Calculated properties

Compound  Case  Method  Remark  Dissociation energy at 0 K [eV]
the gas-phase dissociation Zn(EtCp)2⁺ → Zn(EtCp)⁺ + EtCp  -  ωB97M-V//ωB97X-D3(BJ)  not checked against measurements  2.81
gas-phase fragmentation of the rearranged MoO2HCl⁺ cation to Cl⁺ and neutral MoO2H  -  ωB97M-V//ωB97X-D3(BJ)  not checked against measurements  8.67
the gas-phase dissociation InH2(iPr)⁻ → InH(iPr) + H⁻  -  ωB97M-V//ωB97X-D3(BJ)  not checked against measurements  2.73
formation of the Cl⁺ fragment ion from gaseous MoF4Cl2⁺ by neutral loss of MoF4Cl  -  ωB97M-V//ωB97X-D3(BJ)  not checked against measurements  3.57
gas-phase dissociation ScMe2(OH)⁻ → ScMe(OH)⁻ + CH3  -  ωB97M-V//ωB97X-D3(BJ)  not checked against measurements  2.68
gas-phase dissociation SiF3(acac)⁺ (rearranged) → SiF2(acac)⁺ + F  acac: acetylacetonato  ωB97M-V//ωB97X-D3(BJ)  not checked against measurements  1.91
gas-phase dissociation RhCp(PMe3)⁻ → Rh(PMe3)⁻ + Cp  -  ωB97M-V//ωB97X-D3(BJ)  not checked against measurements  3.62
gas-phase reaction WOS⁻ → WS + O⁻  -  ωB97M-V//ωB97X-D3(BJ)  not checked against measurements; a ground state's spin is unsure  7.73